Simulation summary

Within DFT (r2SCAN), TiCuBaTe3 [Cmcm] is found to have a crystallographic density Dx of 6.12 g cm⁻³ and a cohesion energy of 3.97 eV per atom.
Pt3Ru2V5 [P21/m] was studied in DFT (r2SCAN), where its crystallographic density Dx equals 12.45 g cm⁻³, its decomposition energy (negative if stable) equals 45 meV per atom, its cohesion energy equals 5.79 eV per atom and its D(EF) equals 0.64 per eV per atom.
Within r2SCAN+U, HoCr2O5 [P21/c] is found to have a crystallographic density Dx of 6.67 g cm⁻³.
Within DFT (r2SCAN), Hf2Ca3Ge [Fd-3m] is found to have a crystallographic density Dx of 5.30 g cm⁻³, a decomposition energy (negative if stable) of 379 meV per atom, a cohesion energy of 3.79 eV per atom and a D(EF) of 0.53 per eV per atom.
SnInCuGeAs4 [Pc] was studied in DFT (r2SCAN), where its crystallographic density Dx equals 5.60 g cm⁻³, its decomposition energy (negative if stable) equals 11 meV per atom and its D(EF) equals 0.00 per eV per atom.
Within r2SCAN+rVV10, ZnGe2P2 [C2] is found to have a crystallographic density Dx of 4.46 g cm⁻³, a decomposition energy (negative if stable) of 8 meV per atom and a cohesion energy of 3.60 eV per atom.
ScRh3O6 [R3] was studied in DFT (r2SCAN), where its crystallographic density Dx equals 6.87 g cm⁻³, its decomposition energy (negative if stable) equals 29 meV per atom and its cohesion energy equals 5.35 eV per atom.
Ge2Si2Te3 [R-3m] was studied in optB86b-vdW, where its crystallographic density Dx equals 5.18 g cm⁻³, its decomposition energy (negative if stable) equals 109 meV per atom and its D(EF) equals 0.06 per eV per atom.
Within DFT (r2SCAN), TiW2Ni [Pmma] is found to have a crystallographic density Dx of 13.49 g cm⁻³, a decomposition energy (negative if stable) of 19 meV per atom, a cohesion energy of 6.52 eV per atom and a D(EF) of 0.44 per eV per atom.
Within DFT (r2SCAN), AuHfGeAs [P4/nmm] is found to have a crystallographic density Dx of 11.83 g cm⁻³, a decomposition energy (negative if stable) of 170 meV per atom, a cohesion energy of 4.55 eV per atom and a D(EF) of 0.17 per eV per atom.
MnTcO3 [R3c] was studied in r2SCAN+U, where its crystallographic density Dx equals 6.03 g cm⁻³ and its decomposition energy (negative if stable) equals 15 meV per atom.
Within r2SCAN+U+rVV10, Fe3Si4O12 [P-1] is found to have a crystallographic density Dx of 3.48 g cm⁻³.
Sn3InLiK4 [Cc] was studied in DFT (r2SCAN), where its crystallographic density Dx equals 3.17 g cm⁻³, its decomposition energy (negative if stable) equals -18 meV per atom and its cohesion energy equals 2.25 eV per atom.
Within DFT (r2SCAN), Tc2TaZr2C3 [I4/mmm] is found to have a crystallographic density Dx of 9.59 g cm⁻³, a decomposition energy (negative if stable) of 6 meV per atom, a cohesion energy of 7.54 eV per atom and a D(EF) of 0.30 per eV per atom.
Within DFT (r2SCAN), Co2Zr2TaN5 [P-1] is found to have a crystallographic density Dx of 7.77 g cm⁻³, a cohesion energy of 6.32 eV per atom and a D(EF) of 0.09 per eV per atom.
IrMo3Te5 [Pmc21] was studied in r2SCAN+rVV10, where its crystallographic density Dx equals 8.62 g cm⁻³, its decomposition energy (negative if stable) equals 76 meV per atom, its cohesion energy equals 4.47 eV per atom and its D(EF) equals 0.12 per eV per atom.
K3MnGa2O10H4 [P1] was studied in DFT (r2SCAN), where its crystallographic density Dx equals 2.82 g cm⁻³, its decomposition energy (negative if stable) equals 46 meV per atom and its cohesion energy equals 4.05 eV per atom.
Nb2SnO5 [P-1] was studied in r2SCAN+rVV10, where its crystallographic density Dx equals 5.68 g cm⁻³, its decomposition energy (negative if stable) equals 62 meV per atom, its cohesion energy equals 6.41 eV per atom and its D(EF) equals 0.14 per eV per atom.
Cr4Nb2C3 [C2/m] was studied in DFT (r2SCAN), where its crystallographic density Dx equals 6.44 g cm⁻³, its decomposition energy (negative if stable) equals 152 meV per atom, its cohesion energy equals 5.65 eV per atom and its D(EF) equals 0.39 per eV per atom.
alpha-bismuth oxide [P21/c] was studied in DFT (r2SCAN), where its crystallographic density Dx equals 9.27 g cm⁻³, its decomposition energy (negative if stable) equals -44 meV per atom and its cohesion energy equals 3.90 eV per atom. Measurements on it find a density of 9 g/cm³ (bismite) and a cohesive energy of 3.61 eV per atom (heats of formation).
Within r2SCAN+rVV10, thallium(I) sulfide (Tl2S) [P63/mmc] is found to have a crystallographic density Dx of 8.01 g cm⁻³, a decomposition energy (negative if stable) of 25 meV per atom and a cohesion energy of 2.99 eV per atom. Experiment gives Tl2S (R-3) a density of 8.39 g/cm³ (298 K) and a cohesive energy of 2.52 eV per atom (heats of formation).
Within DFT (r2SCAN), InIrO [P-3] is found to have a crystallographic density Dx of 12.48 g cm⁻³, a decomposition energy (negative if stable) of 125 meV per atom, a cohesion energy of 5.07 eV per atom and a D(EF) of 0.44 per eV per atom.
Cr2Mo2N3 [P-3m1] was studied in DFT (r2SCAN), where its crystallographic density Dx equals 7.84 g cm⁻³, its decomposition energy (negative if stable) equals 34 meV per atom, its cohesion energy equals 5.27 eV per atom and its D(EF) equals 0.35 per eV per atom.
Within DFT (r2SCAN), Mn3Si [Pm-3m] is found to have a crystallographic density Dx of 6.51 g cm⁻³, a decomposition energy (negative if stable) of 51 meV per atom, a cohesion energy of 3.82 eV per atom and a D(EF) of 0.45 per eV per atom. Measurements on Mn3Si (cubic, Fm-3m) find a density of 6.6 g/cm³.
Pd4Zr3As4 [Pm] was studied in DFT (r2SCAN), where its crystallographic density Dx equals 8.27 g cm⁻³, its decomposition energy (negative if stable) equals -12 meV per atom, its cohesion energy equals 5.02 eV per atom and its D(EF) equals 0.11 per eV per atom.
Within DFT (r2SCAN), Ir3WO8 [Immm] is found to have a crystallographic density Dx of 11.32 g cm⁻³, a cohesion energy of 5.60 eV per atom and a D(EF) of 0.328 per eV per atom.
Within DFT (r2SCAN), LuMoO3 [Immm] is found to have a crystallographic density Dx of 8.33 g cm⁻³, a decomposition energy (negative if stable) of 97 meV per atom and a cohesion energy of 6.50 eV per atom.
Within r2SCAN+U, ZrSc2CoO6 [Pcca] is found to have a crystallographic density Dx of 4.68 g cm⁻³ and a decomposition energy (negative if stable) of 20 meV per atom.
Within DFT (r2SCAN), Zn3CoTaN4 [P-42m] is found to have a crystallographic density Dx of 7.35 g cm⁻³, a decomposition energy (negative if stable) of 295 meV per atom and a cohesion energy of 4.21 eV per atom.
Within DFT (r2SCAN), HgFr2O2 [P42/mnm] is found to have a crystallographic density Dx of 6.20 g cm⁻³ and a decomposition energy (negative if stable) of 71 meV per atom.
fcc iron monohydride was studied in DFT (r2SCAN), where its crystallographic density Dx equals 6.94 g cm⁻³, its decomposition energy (negative if stable) equals 59 meV per atom, its cohesion energy equals 3.44 eV per atom and its D(EF) equals 0.40 per eV per atom.
Within DFT (r2SCAN), Ta2VFe4Al [P4/mmm] is found to have a crystallographic density Dx of 10.50 g cm⁻³, a decomposition energy (negative if stable) of 98 meV per atom, a cohesion energy of 5.47 eV per atom and a D(EF) of 0.56 per eV per atom.